Computed values

MACE-MPA-0 (machine-learned potential) gives the point defect Al_Sn in tetragonal CoSn₂ (I4/mcm) (1 in 16) a substitution energy of -0.20 eV.
SevenNet-l3i5 (machine-learned potential) gives trigonal Hg₃Zn₃Se₅Te (P3m1) a shear modulus (Hill average) of 12.57 GPa, a Young's modulus (Hill average) of 34.44 GPa, an elastic constant C11 of 59.35 GPa, an elastic constant C12 of 35.10 GPa, an elastic constant C13 of 31.83 GPa and an elastic constant C33 of 85.61 GPa.
PBE gives the neutral point defect V_As (next to 1 Al and 3 Ga) in CuPt-ordered GaAlAs₂ (64-atom cell) (remark: doubtful) a net spin moment of the cell of 0.500 μB and a largest spin moment on one atom of 0.029 μB.
PBEsol gives tetragonal BaPd₂PAs (P4mm) a density of states within about 0.4 eV of the Fermi level of 0.402 states/eV per atom.
r²SCAN gives monoclinic In₄Al₂As₅Sb (Cm) a lattice constant a of 14.13 Å, a lattice constant b of 4.277 Å and a lattice constant c of 12.09 Å.
HSE06@PBE predicts that the (010) surface of InAl3N4 (Cm) (4.8 Å film) has an ionization energy of 6.10 eV.
LDA predicts that the corundum-type Ti₂O₃ (0001) surface (7.0 Å film) has a work function of 3.38 eV. Experimentally, Ti2O3 (R-3c) has a work function of 3.9 eV (single crystal, (10-12) face, UHV cleaved).
r²SCAN gives the (010) surface of LiC (Immm) (21.7 Å film) an electron affinity of 3.43 eV.